Computed values

According to hybrid DFT (HSE06), Sr on Hf's site next to a vacancy of O in HfO2 [Pca21] (in its lowest form at each charge) (remark: not checked against measurements) has a P_min (q = -2, E_F at VBM), lowest principal value of the elastic dipole tensor P_ij (P > 0 for expansion) of 10.2 eV, an elastic dipole tensor, middle principal component, q = -2, E_F at VBM, positive if the defect expands the lattice of 16.1 eV and a highest principal component of the elastic dipole tensor, P_max (charge state -2, Fermi level at the valence band maximum, positive for expansion of the host) of 20.2 eV.
At the DD-r2SCAN level, the complex formed by a substitutional gold atom and a substitutional sulfur atom in Si-I (lowest formation energy configuration for each q) (remark: the spin is unsure) shows a P_min (q = +1, E_F at VBM), lowest principal value of the elastic dipole tensor P_ij (P > 0 for expansion) of -0.8 eV, an elastic dipole tensor, middle principal component, q = +1, E_F at VBM, positive if the defect expands the lattice of -0.8 eV and a highest principal component of the elastic dipole tensor, P_max (charge state +1, Fermi level at the valence band maximum, positive for expansion of the host) of 7.6 eV.
According to DD-r2SCAN, the complex formed by a chlorine dopant on a carbon site and a gallium dopant on a silicon site in 4H-SiC (lowest formation energy configuration for each q) (remark: not checked against measurements) has a P_min (q = +2, E_F at VBM), lowest principal value of the elastic dipole tensor P_ij (P > 0 for expansion) of 13.5 eV, an elastic dipole tensor, middle principal component, q = +2, E_F at VBM, positive if the defect expands the lattice of 21.0 eV and a highest principal component of the elastic dipole tensor, P_max (charge state +2, Fermi level at the valence band maximum, positive for expansion of the host) of 24.1 eV.
At the hybrid DFT (HSE06) level, the complex formed by a strontium dopant on a lanthanum site and hydrogen in an interstitial position in rhombohedral AlLaO3 [R-3c] (lowest formation energy configuration for each q) (remark: rough, as the host's stress is far from linear; depends on the cell's size; not checked against measurements) shows a minimum principal component of the elastic dipole tensor for q = 0 (positive = expansive) of -9.0 eV, an intermediate eigenvalue of the elastic dipole tensor in charge state 0 (positive for lattice expansion) of 2.6 eV and a P_1 in the 0 charge state (elastic dipole principal values ordered P_1 ≥ P_2 ≥ P_3, positive for dilatation of the crystal) of 19.0 eV.
At the hybrid DFT (HSE06) level, the complex formed by a substitutional aluminum atom and a substitutional aluminum atom in cubic C [Fd-3m] (lowest formation energy configuration for each q) shows a minimum principal component of the elastic dipole tensor for q = 0 (positive = expansive) of 19.3 eV, an intermediate eigenvalue of the elastic dipole tensor in charge state 0 (positive for lattice expansion) of 61.9 eV and a P_1 in the 0 charge state (elastic dipole principal values ordered P_1 ≥ P_2 ≥ P_3, positive for dilatation of the crystal) of 61.9 eV.
According to HSEsol, the complex formed by an aluminum dopant on a germanium site and an aluminum dopant on a germanium site in rutile GeO2 [P42/mnm] (lowest formation energy configuration for each q) (remark: the supercell may bias an open shell's anisotropy; not checked against measurements) has a P_min (q = -1, E_F at VBM), lowest principal value of the elastic dipole tensor P_ij (P > 0 for expansion) of -3.2 eV, an elastic dipole tensor, middle principal component, q = -1, E_F at VBM, positive if the defect expands the lattice of -0.7 eV and a highest principal component of the elastic dipole tensor, P_max (charge state -1, Fermi level at the valence band maximum, positive for expansion of the host) of 3.6 eV.
According to HSEsol, the complex formed by a silver dopant on a zinc site and a zinc monovacancy in cubic ZnS (lowest formation energy configuration for each q) (remark: the pair may not be bound; not checked against measurements) has a P_min (q = -3, E_F at VBM), lowest principal value of the elastic dipole tensor P_ij (P > 0 for expansion) of -1.2 eV, an elastic dipole tensor, middle principal component, q = -3, E_F at VBM, positive if the defect expands the lattice of -0.9 eV and a highest principal component of the elastic dipole tensor, P_max (charge state -3, Fermi level at the valence band maximum, positive for expansion of the host) of -0.4 eV.
At the DD-r2SCAN level, C on O's site next to Hf on Si's site in α-quartz SiO2 [P3221] (in its lowest form at each charge) (remark: the pair may not be bound; the supercell may bias an open shell's anisotropy; not checked against measurements) shows a minimum principal component of the elastic dipole tensor for q = 0 (positive = expansive) of 0.1 eV, an intermediate eigenvalue of the elastic dipole tensor in charge state 0 (positive for lattice expansion) of 6.4 eV and a P_1 in the 0 charge state (elastic dipole principal values ordered P_1 ≥ P_2 ≥ P_3, positive for dilatation of the crystal) of 14.8 eV.